Computed values

| crystal | space group | functional | calculated energy gap [eV] |
|---|---|---|---|
| Pt5In2S6 | P21/c, #14 | HSE06 | 0.6 |